According to PBEsol, Fe2CoPd2Ni (Amm2) (+1.5% uniaxial strain along [010]) has a density of states within about 0.2 eV of the Fermi level of 0.820 states/eV per atom, a spin polarisation near the Fermi level of -65.33 % and a largest spin moment on one atom of 2.990 μB. At the PBEsol level, orthorhombic MgInAlO4 (Imma, orthorhombic) (under biaxial strain of -2.25% in the (001) plane) shows an energy relative to the unstrained cell of 8.145 meV/atom and a mean in-plane stress, positive in tension of -5.126 GPa. According to Stillinger-Weber (force field), trigonal ordered CdS0.375Te0.625 (P3m1, trigonal) has a volume of 30.3 Å³/atom. At the PBEsol level, trigonal Pt2CuAl2 (P3m1, trigonal) shows an energy of formation of -0.66 eV/atom. According to PBE, rhombohedral ScGa3O6 (R3, rhombohedral) has a volume of 10.5 Å³/atom. At the r2SCAN level, WMo3N4 (P63mc) (-2% biaxial strain in the (0001) plane) shows a density of states within about 0.4 eV of the Fermi level of 0.384 states/eV per atom and a mean in-plane stress, positive in tension of -13.49 GPa. At the GW (G0W0 from PBE) level, K2Te (Fm-3m) (+3.6% shear strain between [001] and [110]) shows a calculated smallest direct gap of 3.640 eV. According to r2SCAN, cubic Ag2O (Fm-3m, cubic) (at the lattice parameters of Na2O) has a density of states at the Fermi level of 0.497 states/eV per atom and a mean Fermi velocity of 0.970 10⁵ m/s. According to MACE-MPA-0 (machine-learned potential), rhombohedral BaAl2SnO6 (R3, rhombohedral) has a volume of 11.8 Å³/atom. According to SevenNet-l3i5 (machine-learned potential), trigonal AuGaOS (P3m1, trigonal) has a lowest optical phonon at the zone centre (negative if imaginary) of -38.13 cm⁻¹. According to PBE, defect chalcopyrite HgGa2S4 (I-4, tetragonal) (uniaxially strained by +2% along [001]) has a hole mass (harmonic mean over directions) of 0.429 m_e, an energy relative to the unstrained cell of 0.907 meV/atom and a uniaxial stress, positive in tension of 0.662 GPa. According to GFN1-xTB (tight binding), rhombohedral MgGa2O4 (R3m, rhombohedral) has a volume of 10.8 Å³/atom. At the PBEsol level, L10 NiFe (uniaxially strained by -1.6% along [001]) shows a lowest optical phonon at the zone centre (negative if imaginary) of 218.6 cm⁻¹. According to PBE+rVV10L, orthorhombic TiSi (Cmmm, orthorhombic) (uniaxially strained by -2.4% along [001]) has a lowest optical phonon at the zone centre (negative if imaginary) of 137.1 cm⁻¹. According to SCAN, In5Al2PAs6 (Imm2) (remark: doubtful: it includes the strain energy of another functional's geometry) has an energy of formation of -0.39 eV/atom. At the Tersoff (force field) level, monoclinic ordered Ge0.2Si0.8 (Cm, monoclinic) (under biaxial strain of +0.5% in the (100) plane) shows an energy relative to the unstrained cell of 0.609 meV/atom and a mean in-plane stress, positive in tension of 0.940 GPa.